Simulation summary

Within DFT (r2SCAN), an O atom (bonded to 3 In and 1 Zn at 1.99 to 2.27 Å) in amorphous InZnO_x (In/Zn = 1/2) (defect-free, quenched sample 2) (remark: such values missed their lab check; a learned potential made the glass; the sign means little, as η is near 1) is found to have a quadrupole coupling C_Q of ¹⁷O of -1.69 MHz and a field-gradient asymmetry η of 0.95. Within DFT (r2SCAN), interstitial Cu at the As core of the 90° Shockley partial in GaAs (F-43m) (Burgers vector 1/6⟨112⟩, line along ⟨110⟩, glide plane (111), core structure: glide set, with the double-period reconstruction, one defect per 16.0 Å of line) is found to have a distance from Cu to its nearest atom (in the bulk, charge +1) of 2.49 Å and a Löwdin charge of Cu (in the bulk, charge +1) of 0.84 e. ZnCl* + * → Zn* + Cl* on Ni(111), with * a surface site was studied in r2SCAN+rVV10//rev-vdW-DF2 (remark: the same calculation in rev-vdW-DF2 missed its lab check), where its activation barrier from the adsorbed reactant equals 0.14 eV. Within transition-state theory with Eckart tunneling on ωB97M-V//ωB97X-D3(BJ), the vapor-phase ligand metathesis of Si(OCH3)4 with Si2H6 giving SiH(OCH3)3 and CH3OSiH2SiH3 (remark: not checked against measurements) is found to have a log10 of the rate constant in cm³ molecule⁻¹ s⁻¹ (100 °C, high-pressure limit) of -31.1, a log10 of the rate constant in cm³ molecule⁻¹ s⁻¹ (200 °C, high-pressure limit) of -27.8, a log10 of the rate constant in cm³ molecule⁻¹ s⁻¹ (300 °C, high-pressure limit) of -25.5 and a log10 of the rate constant in cm³ molecule⁻¹ s⁻¹ (400 °C, high-pressure limit) of -23.9. Within RPBE//rev-vdW-DF2, Ta(NH)Br(ads) → Ta(NH)(ads) + Br(ads) on ε-TaN(10-11) (N termination) is found to have an activation barrier from the adsorbed reactant of 0.73 eV. Ge–O bond cleavage in Ge(OH)3-OGe(OH)3 (a cluster model of GeO2) by H3PO4 in aqueous solution (3 further explicit waters, etchant at 1 mol/L, associative path) was studied in r2SCAN-D4/SMD//B3LYP-D4 (remark: this method missed its lab check; the change with temperature is unreliable), where its log10 of the Eyring rate per bond in s⁻¹ (80 °C, 1 mol/L of etchant) equals 8.2 and its log10 of the Eyring rate per bond in s⁻¹ (160 °C, 1 mol/L of etchant) equals 6.6. The (Ge_C + V_C) complex in diamond (C) (net spin 2 μB at charge 0 and 1 μB at charge -1) was studied in HISS (remark: such values missed their lab check), where its vertical emission energy if radiative (electron capture at charge 0) equals 3.59 eV, its vertical photoionization energy (electron release from charge -1) equals 3.89 eV, its vertical emission energy if radiative (hole capture at charge -1) equals 2.13 eV and its vertical photoionization energy (hole release from charge 0) equals 2.43 eV. Within HISS + transition-state theory with r2SCAN prefactors, oxygen vacancy in amorphous In–Ga–Zn–O (In:Ga:Zn = 5:1:6) (162-atom sample no. 1) (remark: a learned potential made the glass; not checked against measurements; the highest saddle's energy is only estimated) is found to have an activation energy of the defect's diffusivity (charge +2, 100 to 400 °C) of 1.32 eV and a log10 of the diffusivity's Arrhenius prefactor in cm²/s (charge +2, 100 to 400 °C) of -1.1. The reaction N-H* + Ru(EtCp)(dmpd) → N-Ru(dmpd)* + EtCpH (Ru(EtCp)(dmpd) = (2,4-dimethylpentadienyl)(ethylcyclopentadienyl)ruthenium) on amorphous Si3N4 with 4.3 NH2 and 4.3 NH per nm² (1.16 nm² cell) was studied in r2SCAN+rVV10 (remark: this method missed its lab check on barriers; crowded by its periodic images; its edge-sharing tetrahedra may be unusually reactive; one patch of a glass that a learned potential made; the slab has a lower form), where its activation barrier (from the adsorbed state) equals 2.06 eV and its transition-state energy (relative to the separated reactants) equals 1.10 eV. a 3-layer stack of InSe in AbbA BccB AbbA stacking (sites lettered from the bottom, anions in capitals, doped by two symmetric gates, carriers at 300 K, atoms held fixed, steps are vacuum above minus below, each extrapolated to the plane midway between the outermost atoms) was studied in DFT (LDA) (remark: the same calculation in r2SCAN+rVV10 missed its lab check), where its electrostatic potential step with 3×10¹³ holes per cm² equals 0.1 mV, its electrostatic potential step with 1×10¹³ holes per cm² equals 0.0 mV, its electrostatic potential step with 0.3×10¹³ holes per cm² equals 0.0 mV, its electrostatic potential step with no carriers equals 0.0 mV, its electrostatic potential step with 0.3×10¹³ electrons per cm² equals 0.0 mV and its electrostatic potential step with 1×10¹³ electrons per cm² equals 0.0 mV. Within DFT (r2SCAN), an O atom (bonded to 2 Ga and 1 Zn; 2.90 Å from the defect) at interstitial H (charge -1; as H on metal; nearest metals Ga at 1.6 Å, Zn at 2.1 Å, Zn at 3.0 Å, In at 3.2 Å and Zn at 3.3 Å) in amorphous In-Ga-Zn oxide (In:Ga:Zn = 1:1:2) (remark: not checked against measurements; a learned potential made the glass; usually not the lowest form at this charge; includes a lasting rearrangement of the glass; without the cell's charged background, about 0.2 eV higher per unit of positive charge; with the core hole its sign may differ) is found to have an initial-state O 1s binding-energy shift (relative to its element's mean in the defect-free film) of -0.21 eV and an initial-state O 1s binding-energy shift (relative to the same atom without the defect) of 0.02 eV. The reaction Zr(tfac)* + Htfac(g) → Zr(tfac)2* + H* (on O) (tfac = trifluoroacetylacetonate) at a top Zr atom (originally bonded to 6 O) on m-ZrO2(-111), clean surface (1.33 nm² cell) was studied in r2SCAN+rVV10 (remark: not checked against measurements; a state may be metastable; crowded by its periodic images), where its reaction energy of the ligand's uptake equals -2.10 eV. monoclinic (P21/c) Hf0.5Zr0.5O2 with Ca on 3.12% of the cation sites and compensating vacancies on 1.56% of the O sites (clamped to the polar phase's (001) plane at -2% biaxial strain, in its own lowest orientation, one quasi-random Zr16Hf15CaO63 cell) was studied in DFT (LDA) (remark: not checked against measurements), where its energy relative to the polar Pca21 film equals -22.8 meV per formula unit. A Cl atom (in Cl4Ta; bonded to Ta, and to Ir of the surface; Cl-Ta 2.79 Å, Cl-surface Ir 2.37 Å) of reacted TaCl5 (split into Cl4Ta (on Ir and O) and Cl (on Ir)) on Ir(111) with one fcc-bound O atom per four top-layer Ir atoms (2×2 periodicity) (coverage 0.98 per nm²) was studied in r2SCAN ΔSCF on r2SCAN+rVV10 geometries (remark: not checked against measurements; other products may be lower), where its core-level Cl 2p3/2 binding-energy shift (relative to Cl bonded to Ta in gaseous TaCl5, the mean over its unlike such atoms, after adding the adsorbate-free surface's work function) equals -2.71 eV, its initial-state part of the Cl 2p3/2 shift (relative to Cl bonded to Ta in gaseous TaCl5, the mean over its unlike such atoms, after adding the adsorbate-free surface's work function) equals -0.14 eV and its final-state (screening) part of the Cl 2p3/2 shift (relative to Cl bonded to Ta in gaseous TaCl5, the mean over its unlike such atoms, after adding the adsorbate-free surface's work function) equals -2.57 eV. the gas-phase dissociative ionization e⁻ + CHClBr → CHCl + Br⁺ + 2 e⁻ was studied in r2SCAN-D4//ωB97X-D3(BJ) (remark: not checked against measurements; a ground state's spin is unsure), where its thermochemical threshold energy at 0 K equals 14.96 eV. perovskite CaTiO3 with 1 Sc for Ti and 1 F for O in 8 formula units (lowest arrangement found, stress-free, space group P1, pseudocubic axes a ≤ b ≤ c, single domain at 0 K and fixed strain) was studied in DFT (PBEsol) (remark: the same calculation in r2SCAN+rVV10 missed its lab check; functionals disagree on how polar it is; seems to include a switch that may be irreversible; the cell is polar, so this may be a frozen ferroelectric's response; r2SCAN+rVV10 overestimates undoped CaTiO3's permittivity), where its permittivity between fields of ±1 MV/cm (along b) equals 168, its polarization induced by 1 MV/cm (along b, in the stiffer sense) equals 9.83 μC/cm², its energy density stored at 1 MV/cm (along b, in the stiffer sense) equals 3.89 J/cm³, its polarization induced by 1 MV/cm (along b, in the softer sense) equals 19.77 μC/cm² and its energy density stored at 1 MV/cm (along b, in the softer sense) equals 5.59 J/cm³. a free-standing (112) film of 6 cation layers cut from anatase (I41/amd) TiO2 (with 1 NH3 taken up on each face per 29 Å² cell) was studied in one-shot HSE06 on r2SCAN+rVV10 orbitals and geometries (remark: not checked against measurements; sensitive to the arrangement of H; one-shot gaps come out too wide in this compound; the k-mesh can miss a band edge), where its electron affinity (mean of both faces) equals 2.71 eV and its computed band gap (counting any surface states) equals 4.2 eV. Within ωB97M-V//ωB97X-D3(BJ), the gas-phase dissociation 1-C6H12⁺ → nPr⁺ (rearranged) + allyl (parent molecule: 1-hexene, allyl: allyl radical) (remark: not checked against measurements) is found to have a dissociation energy at 0 K of 1.06 eV. the gas-phase dissociation AlMe2(SH) → AlMe2 + SH was studied in r2SCAN-D4//ωB97X-D3(BJ) (remark: not checked against measurements), where its bond dissociation energy at 0 K equals 4.08 eV. Within LAK on r2SCAN geometries, bulk Ge (Fd-3m) containing Tl_Ge defects at a site fraction of 0.781% (3.4×10²⁰ cm⁻³) (periodic dopants in charge state q = 0, undoped lattice parameters from r2SCAN, w/o SOC, CB edge taken as Ec(L)) (remark: the same calculation in HSE06 missed its lab check) is found to have a rise of the absorption edge of 0.299 eV, an optical effective mass of the holes of 0.295 m_e and a unscreened plasma energy of 1.26 eV. Within LAK + Landauer transport, Al at the (21-31) twin boundary in hcp Ru (substituting for Ru, 1.07 solute atoms per nm²) (remark: the same calculation in r2SCAN missed its lab check on pure metals' clean boundaries; may not be converged) is found to have a specific resistance added to the clean boundary's of 0.060 fΩ m², a specific resistance of 0.838 fΩ m², a mean electron reflection probability of 56.0 % and a Landauer conductance per area of 0.6685 ×10¹⁵ S/m². An In atom (bonded to 6 O; 3.64 Å from the defect) at an O vacancy holding one H (charge +1; as H on metal; the missing O was bonded to 1 Ga and 2 Zn; nearest metals Zn at 1.9 Å, Ga at 1.9 Å, Zn at 2.3 Å, Zn at 3.5 Å and In at 3.6 Å) in amorphous In-Ga-Zn oxide (In:Ga:Zn = 1:1:4) was studied in DFT (r2SCAN) (remark: such values missed their lab check, which had only other elements; a learned potential made the glass), where its quadrupole coupling C_Q of ¹¹⁵In equals -154 MHz and its field-gradient asymmetry η equals 0.02. the gas-phase dissociative electron attachment e⁻ + tmeda → (CH3)2NCHCH2N(CH3)2 + H⁻ (parent molecule: tetramethylethylenediamine) was studied in CCSD(T)//ωB97X-D3(BJ) (remark: not checked against measurements), where its thermochemical threshold energy at 0 K equals 3.09 eV. oxygen vacancy in amorphous In–Ga–Zn–O (In:Ga:Zn = 5:1:3) (168-atom sample no. 3) was studied in HSE06 (relaxed in HSE06) (remark: a learned potential made the glass; not checked against measurements), where its long-range migration barrier from the deepest site (charge +2) equals 1.61 eV.